Calculations on a TiN/Hf$_{0.5}$Zr$_{0.5}$O$_2$/TiN capacitor (polar Pca2_1 (001) film, (110) electrodes, short-circuited) (8 cation monolayers, chemically ordered, rocksalt TiN epitaxially strained to the ferroelectric, atomically sharp interfaces, monodomain, P referenced to the Fm-3m fluorite phase) with TASK on r²SCAN+rVV10 geometries (remark: the same calculation in HSE06 missed its lab check) yield a Schottky barrier for electrons Φ$_{Bn}$ (P toward the contact) of 0.78 eV.
With HISS, we obtain for S on O's site near the interface of amorphous HfO2 on monolayer MoS2 (1.4 Å into the amorphous HfO2 from interface 2, at a site bonded to 4 Hf) (remark: one site in one model; includes a wider rearrangement of the stack; not converged with the cell's size; the same calculation in HSE06 missed its lab check) a (+2/0) charge transition level above the VBM of monolayer MoS$_2$ of 1.63 eV.
With r²SCAN molecular dynamics, we obtain for one impact of a neutral 50 eV Ar atom on (0001)-oriented beta-Si$_3$N$_4$ with 6.0 NH$_2$ plus 6.0 NH per nm² of surface (incident along the normal, aimed at a point 0.1 Å from the highest Si atom, on a line that passes 0.52 Å from H 0.9 Å above the top and 0.98 Å from N at the top, slab at 0 K) (remark: one trajectory, not a mean) a maximum H recoil energy in the slab of 5.52 eV.
With LAK on r²SCAN geometries, we obtain for an In atom (bonded to 5 O; to 6 O without the defect; 3.77 Å from the defect) at an O vacancy with one H 3.3 Å away (charge -1; as H on metal; the missing O was bonded to 1 In and 2 Ga; the metals nearest to the vacant site are In at 1.5 Å, Ga at 1.7 Å, Ga at 2.7 Å, Ga at 3.5 Å and In at 3.7 Å) in amorphous InGaO_x (In/Ga = 1/1) (remark: such values missed their lab check, which had only other elements; a learned potential made the glass; metals trap two of the electrons, and in HSE06 such forms are almost never as stable as charge +1; the sign means little, as η is near 1) a nuclear quadrupole interaction constant C_Q(¹¹⁵In) of -230 MHz.
Calculations on the band of the O-H stretch of hydrogen-bonded OH bonded to Ge (the higher in wavenumber of 2 such; one mode per cell) at the reacting site after the step Ge-O-H* + Hf(NMe2)4 → Ge-O-Hf(NMe2)3* + HNMe2 (earlier: GeCl4 binds at O-H and loses Cl as HCl, then H2O replaces the grafted group's Cl with OH, releasing HCl (three times)) on OH-terminated α-cristobalite SiO$_2$(101) with 4.9 single Si-OH groups per nm² (cell covering 1.6 square nanometres) with rev-vdW-DF2 (remark: not checked against measurements; the product may have lower forms) yield a surface-normal component of the infrared intensity per cell of 27 km/mol.
With PBEsol ΔSCF on r²SCAN+rVV10 geometries, we obtain for an F atom (bonded to Si; F-Si 1.58 Å) of intact adsorbed SiF4 on bare monoclinic-phase ZrO$_2$ ($\bar{1}$11) substrate (coverage 0.75 × 10¹⁴ cm⁻²) (remark: its lab check passed, but had no case like this; at best metastable, as a reacted form is lower) a F 1s core-level binding energy (CLBE, from the surface's pre-adsorption vacuum level, aligned to one measured peak) of 691.36 eV.
With r²SCAN+rVV10, we obtain for the reaction La-O + H2 → La-H + H-O of one molecule with one La-O bond in La$_2$O$_3$ glass (at one 2.39 Å bond picked for a low transition state and for a low product, with the attacked La bonded to 6 O, and the leaving O to 3 La at angles of 105° and 106° to the bond, before the molecule comes) (remark: a learned potential made the glass) a net Bader charge of the lanthanum atom under attack of 2.10 e and a partial charge (Bader) on the leaving O of -1.36 e.
Calculations on wurtzite-phase GaN in which phosphorus occupies 8.33% of the anion positions (fully relaxed Ga$_{48}$P$_4$N$_{44}$ supercell) with DFT-PBEsol (remark: not checked against measurements) yield a basal-plane static dielectric constant at fixed strain of 10.81 and a low-frequency dielectric constant for E ∥ c, clamped cell of 12.23.
Calculations on an In atom (bonded to 6 O at 2.11 to 2.40 Å) in amorphous InZnO_x (In/Zn = 2/1) (undefected host, quenched structure no. 7) with r²SCAN with semicore states (remark: such values missed their lab check, which had only other elements; a learned potential made the glass) yield a nuclear quadrupole interaction constant C_Q(¹¹⁵In) of -148 MHz.
Calculations on Mn on Ga's site next to interstitial N in wurtzite GaN (P63mc) (charge +1, spin 2, about Cs symmetry) with PBEsol on HSE06 geometries (remark: a state with opposed spins is lower; not HSE06's ground state) yield a total net spin on gallium atoms of 0.18 electrons, a total net spin on manganese atoms of 2.82 electrons and a total net spin on nitrogen atoms of 1.00 electrons.
Calculations on substitutional C on Si sites at the WSi$_2$(110)/TiN(111) interface (tetragonal WSi$_2$, N-terminated TiN) (0.71 nm² of interface per solute atom, surface cell ratio 4:9, relative rotation 0.2°, residual TiN strain 1.2% / 0.4%) with DFT-PBEsol (remark: the same calculation in r2SCAN missed its lab check; an idealized interface, with no sites tried inside the TiN; the fracture surfaces are metastable) yield a Rice-Wang ΔW$_{sep}$ per solute, solute retained on the cleaved TiN surface (< 0 embrittling) of 0.39 eV.
Calculations on thermal ALD growth of Rh on the Rh(100) surface by alternating pulses of (η5-C5H5)Rh(C2H4)2 and O$_2$ (doses: 10 Pa for 2 s then 100 Pa for 10 s, with 5 s purges) with a mean-field microkinetic model on r²SCAN+rVV10//rev-vdW-DF2 (worse than guessing on published processes) (remark: this model missed its lab check; the precursor already loosens a ligand as it lands; the model has no sink for the precursor's carbon, so any that stays limits growth; saturation is unsure, as dense layers rebuild the surface; no growth of Rh, with solid RhO2 favoured; that may be false, as this functional puts deposition too far uphill) yield a net Rh GPC at 100 °C of 0.00 atoms/nm².
Calculations on a Hf atom (in C6H16HfN2; bonded to 2 N, and to 3 O of the surface) of the adsorbed product of the step O-H* + O-Hf(NEtMe)3* → (O)2Hf(NEtMe)2* + HNEtMe (earlier: Hf(NEtMe)4 binds at O-H and loses NEtMe as HNEtMe) on non-crystalline InGaZnO$_4$ carrying 6.9 OH per nm² of surface (coverage 0.86 × 10¹⁴ cm⁻²) with PBEsol ΔSCF on r²SCAN+rVV10 geometries (remark: its lab check passed, but had no case like this; one small patch, and a learned potential made the glass; the surface is metastable, as it has a lower form; its calibration, in a metal, may not carry over; the product may have lower forms; less sure for a transition metal in a compound) yield a Hf 4f7/2 core-level binding energy (CLBE, from the surface's pre-adsorption vacuum level, aligned to one measured peak) of 20.31 eV.
Calculations on a complex of a C dopant on a B site and a Mg dopant on a B site in h-BN (at the measured lattice, charge -1, spin 1/2, about C1 symmetry, nucleus: N with 1 C at 1.43 Å and 2 B at 1.44 to 1.51 Å, 1.43 Å from the atom with the most spin) with r²SCAN on HSE06 geometries (remark: this charge is never the stable one; in a test radical the isotropic part was over 25% off the all-electron value) yield a ¹⁴N isotropic hyperfine coupling constant of -4.39 MHz and a nitrogen-14 anisotropic hyperfine parameter (A∥ − a)/2 of 0.41 MHz.
Calculations on the reactant complex of the gas-phase reaction MoO2(acac)2 + C6H5OH → MoO(OC6H5)(acac)2(OH) (singlet; second reactant: a molecular model of a phenolic hydroxyl; surface modeled: an oxidised carbon mask, or a resist; acac: acetylacetonate) with r²SCAN-D4//ωB97X-D3(BJ) (remark: not checked against measurements) yield a H(298 K) − ΣH(free reactants, 298 K) of -54.2 kJ mol⁻¹.
With r²SCAN+rVV10//rev-vdW-DF2, we obtain for the reaction Ir(cod)(Cp)* → Ir(cyclo[CCHCHCHCH])(cod)* + H* on Ir(211) precovered with 7.7 O per nm² (1.82 nm² cell, cod: 1,5-cyclooctadiene) (remark: the same calculation in rev-vdW-DF2 missed its lab check on clean surfaces' barriers; the barrier may be too low, as DFT didn't follow the whole path) an activation barrier relative to the adsorbed reactant of 0.50 eV.